Calculated properties

1. wurtzite AlN with Mg on 25% of the cation sites and Ta on 12.5% of the cation sites, (0001) film at -1% biaxial strain, one quasi-random Al30Mg12Ta6N48 cell: LDA (remark: not checked against measurements) unit-cell dimension a 3.169 Å, c lattice parameter 5.054 Å
2. SiH(NMe2)3 adsorbed on amorphous SiO2 with 4.1 Si-CH3 per nm², molecularly adsorbed at 0.69 per nm²: ωB97M-V//r2SCAN+rVV10 (remark: not checked against measurements; one small patch, and a learned potential made the glass) E_slab+ads − E_slab − E_ads,free -0.75 eV
3. antipolar orthorhombic (Pbca) Hf0.5Zr0.5O2 with Gd on 12.5% of the cation sites, Ge on 6.25% of the cation sites and compensating vacancies on 3.12% of the O sites, stress-free, one quasi-random Hf13Zr13Gd4Ge2O62 cell: r²SCAN (remark: not checked against measurements) smallest of the three pseudocubic lattice parameters 5.068 Å, intermediate-length cell edge in the pseudocubic setting 5.136 Å, largest pseudocubic lattice parameter 5.259 Å
4. V_O with added N near the a-SiO2/a-InGaZnO4 interface, at a depth of 6.4 Å in amorphous InGaZnO4 from interface 1: HISS (remark: one site in one model; shallow levels aren't counted; includes a wider rearrangement of the stack) stable defect charge at EF − EV = 0, with EV that of a-InGaZnO4 4 e, defect charge state with the Fermi level at the conduction band edge of amorphous InGaZnO4 -1 e
5. gas-phase reaction SiCl3(CH2CH2CH3) + cyclo[OSiH2OSiH2OSiH2OSiH2] → SiCl2(CH2CH2CH3)(OSiH2OSiH2OSiH2OSiH2Cl), second reactant: a molecular model of a siloxane ring of four Si; surface modeled: silica: PW6B95-D3(BJ)//ωB97X-D3(BJ) (remark: not checked against measurements) enthalpy of reaction at 298 K -38.5 kJ mol⁻¹
6. gas-phase dissociative electron attachment e⁻ + MeOCH2CH2OMe → CH3OCH2CH2O⁻ + CH3, parent molecule: 1,2-dimethoxyethane: r2SCAN-D4//ωB97X-D3(BJ) (remark: not checked against measurements) Eth (thermochemical, 0 K) 1.34 eV
7. the reaction Rh(CH3C(O)CHC(CH2)O)* → Rh* + CH3C(O)CHC(CH2)O* on Rh(111): optB88-vdW//rev-vdW-DF2 (remark: the same calculation in rev-vdW-DF2 missed its lab check) Ea from the adsorbed reactant 0.71 eV
8. amorphous Al2O3 with 7.2 OH per nm², reaction C3H9OSi* + H2O → C3H10OSi + OH* at a full inhibitor layer of (dimethylamino)trimethylsilane (bound by SiMe3(NMe2) + H* → SiC3H9* + C2H7N; 2.7 per nm²), 1.11 nm² cell, gas at 10 Pa: transition-state theory on ωB97M-V//r2SCAN+rVV10 (remark: r2SCAN+rVV10 missed its lab check on layers' densities and losses; one patch of a glass that a learned potential made; other bonds change too; the slab has a lower form) Arrhenius activation energy for desorption of the gaseous product at 250 °C 0.74 eV, log10 of the rate coefficient for desorption of the gaseous product in s⁻¹ at 250 °C 11.1
9. the reaction MoO(OH)* → MoO* + OH* on Mo(110): RPBE//rev-vdW-DF2 Ea from the adsorbed reactant 0.53 eV
10. bare AlN(10-10) surface, C atom (bonded to 2 C and N) of intact adsorbed aniline, surface concentration Γ = 1.08 nm⁻²: PBEsol ΔSCF on r2SCAN+rVV10 geometries (remark: not checked against measurements; less sure, as electrons probably drifted into a level that the hole pulls down) C 1s core-level shift relative to C bonded to N and 2 C in gas-phase aniline 0.13 eV
11. atomic N adsorbed on fluorinated rutile SnO2(110), with 4.7 terminal F and 4.7 bridging F per nm², coverage 0.78 per nm², reacted: NF (with F from the surface, on Sn): rev-vdW-DF2//r2SCAN+rVV10 (remark: not checked against measurements; depends on the slab's thickness; other products may be lower) ΔE_ads, reactive, from the gas phase (exothermic < 0) -1.03 eV
12. CH3O-covered Al/Ir-terminated IrAl(110), surface cell area 1.02 nm²: r2SCAN+rVV10//rev-vdW-DF2 (remark: not checked against measurements; the surface itself rearranges) integral formation energy per adsorbate at 6.8 nm⁻² coverage, vs. CH4(g), H2O(g) and H2(g) 0.46 eV, integral formation energy per adsorbate at 7.8 nm⁻² coverage, vs. CH4(g), H2O(g) and H2(g) 0.50 eV, integral formation energy per adsorbate at 8.8 nm⁻² coverage, vs. CH4(g), H2O(g) and H2(g) 0.54 eV, integral formation energy per adsorbate at 9.8 nm⁻² coverage, vs. CH4(g), H2O(g) and H2(g) 0.62 eV, integral formation energy per adsorbate at 11.7 nm⁻² coverage, vs. CH4(g), H2O(g) and H2(g) 0.81 eV